Simulation summary

Compound, Symmetry, Case, Theory, Remark, Result, experiment
TiN, -, "gallium incorporated on the titanium sublattice (GaTi), substitution level 1/16", vdW-DF3-opt2, -, density of states within about 0.4 eV of the Fermi level 0.392 states/eV per atom, -
BaCeI4, C2/c, -, DFT-LDA, -, density of states within about 0.4 eV of the Fermi level 1.534 states/eV per atom; spin polarisation near the Fermi level 82.62 %; largest spin moment on one atom 1.185 μB, -
BaIr2BP, I4mm, "neutral iridium vacancy (VIr), 25-atom supercell", HSE, -, density of states within about 0.4 eV of the Fermi level 0.268 states/eV per atom, -
Zr2S3, P-31c, "neutral zirconium self-interstitial (Zr_i), 40-atom supercell", MS0, -, density of states within about 0.4 eV of the Fermi level 0.499 states/eV per atom, -
BaIr2GaSn, P4/nmm, "neutral tin antisite on the iridium site (SnIr) (4-fold site), 30-atom supercell", BEEF-vdW, -, density of states within about 0.4 eV of the Fermi level 0.552 states/eV per atom, -
CaInGe, P6_3/mmc, -, r2SCAN+SOC, -, density of states within about 0.4 eV of the Fermi level 0.188 states/eV per atom, -
Rh2ZnSn4, R-3m, "Ga substituting for Zn, 1 in 4", r²SCAN, -, density of states within about 0.4 eV of the Fermi level 0.405 states/eV per atom, -
Fe2Al3Si, Fd-3m, -, PBEsol+SOC, -, density of states within about 0.4 eV of the Fermi level 0.592 states/eV per atom, -
NbWCr2, P4/mmm, "hafnium incorporated on the tungsten sublattice (HfW), substitution level 1/8", GGA-PBEsol, -, density of states within about 0.4 eV of the Fermi level 0.715 states/eV per atom, -
Y2Zn4GaAl3, P-4m2, "mercury incorporated on the gallium sublattice (HgGa), substitution level 1/4", r2SCAN+SOC, -, density of states within about 0.4 eV of the Fermi level 0.251 states/eV per atom, -
Y6CuSe3S2, C2/m, -, HSE, -, density of states within about 0.4 eV of the Fermi level 0.311 states/eV per atom, -
Zr2Nb9, C2/m, -, optB88-vdW, -, density of states within about 0.4 eV of the Fermi level 1.353 states/eV per atom, -
TiMo3S7Se, Pm, "arsenic incorporated on the sulfur sublattice (AsS) (site 6 of 7), substitution level 1/28", r2SCAN+D3(BJ)-ATM, -, density of states within about 0.4 eV of the Fermi level 0.290 states/eV per atom, -
Ni2CuIn, I-4m2, "neutral nickel vacancy (VNi) (site 2 of 2), 32-atom supercell", GGA-PBEsol, -, density of states within about 0.4 eV of the Fermi level 0.729 states/eV per atom, -
Sc4IrAg3, R-3m, -, r²SCAN, -, density of states within about 0.4 eV of the Fermi level 0.684 states/eV per atom, -
La8Si5As, I-4, "neutral B interstitial, 28-atom cell", HISS, -, density of states within about 0.4 eV of the Fermi level 0.435 states/eV per atom, -
Hf3Pt2PdZnIn2, Cm, "neutral zinc antisite on the hafnium site (ZnHf) (13-fold site), 27-atom supercell", GGA-PBEsol, doubtful: it relaxed to a cell whose proportions differ from the given one's by over 8%, density of states within about 0.4 eV of the Fermi level 0.445 states/eV per atom, -
Nb5Si4, P63/mcm, -, HISS, -, density of states within about 0.4 eV of the Fermi level 0.396 states/eV per atom, -
ZrCoPt2, I4/mmm, "neutral platinum antisite on the cobalt site (PtCo), 36-atom supercell", r²SCAN, -, density of states within about 0.4 eV of the Fermi level 0.467 states/eV per atom; spin polarisation near the Fermi level -27.77 %; net spin moment of the cell 14.24 μB; largest spin moment on one atom 1.935 μB, -
hcp Co, P6_3/mmc, -, r2SCAN+rVV10, -, density of states within about 0.4 eV of the Fermi level 0.831 states/eV per atom; spin polarisation near the Fermi level -66.97 %; largest spin moment on one atom 1.798 μB, "ordered moment = 1.72 μB (for Co, 0 K, neutron diffraction)"
La4Cu4As3P, Imm2, -, GGA-PBEsol, -, density of states within about 0.4 eV of the Fermi level 0.618 states/eV per atom; energy of mixing from LaCuP and LaCuAs in the P63/mmc structure 2.788 meV/atom, -
MoNi5, F-43m, -, MS-PBEl, -, density of states within about 0.4 eV of the Fermi level 0.963 states/eV per atom, -
Sc5Te3, P6_3/mcm, "zirconium incorporated on the scandium sublattice (ZrSc) (5-fold site), substitution level 1/20", HSE, -, density of states within about 0.4 eV of the Fermi level 0.639 states/eV per atom, -
LaYZnAl, F-43m, "zirconium incorporated on the lanthanum sublattice (ZrLa), substitution level 1/8", r²SCAN, -, density of states within about 0.4 eV of the Fermi level 0.655 states/eV per atom, -
Ta8CrMo11C8N12, P3m1, -, optB88-vdW, -, density of states within about 0.4 eV of the Fermi level 0.257 states/eV per atom, -
WSi2, Cmcm, -, TASK, -, density of states within about 0.4 eV of the Fermi level 0.294 states/eV per atom, -
NbMo3Se6Te2, P1, "Br substituting for Te (next to 1 Mo and 2 Nb), 1 in 4", HSE06+D3(BJ), "doubtful: the average over energy may be far from the value at the Fermi level itself, and can even change the other way", density of states within about 0.4 eV of the Fermi level 0.143 states/eV per atom, -
Sc3Rh, Pnma, "titanium incorporated on the scandium sublattice (TiSc) (12-fold site), substitution level 1/24", r2SCAN+rVV10, -, density of states within about 0.4 eV of the Fermi level 0.898 states/eV per atom, -
AuGa, Pnma, -, HSE12, -, density of states within about 0.4 eV of the Fermi level 0.212 states/eV per atom, -
CaSc2Zn9, C2/m, "neutral zinc antisite on the scandium site (ZnSc), 36-atom supercell", GGA-PBEsol, -, density of states within about 0.4 eV of the Fermi level 0.503 states/eV per atom, -
Y2Ge2Bi, P4/mbm, "antimony incorporated on the bismuth sublattice (SbBi), substitution level 1/6", GGA-PBEsol, -, density of states within about 0.4 eV of the Fermi level 0.577 states/eV per atom, -
MnRh2TeO8, P2/m, "neutral manganese antisite on the rhodium site (MnRh), 24-atom supercell", GGA-PBEsol, -, density of states within about 0.4 eV of the Fermi level 0.373 states/eV per atom; spin polarisation near the Fermi level 21.92 %; net spin moment of the cell 7.306 μB; largest spin moment on one atom 2.442 μB, -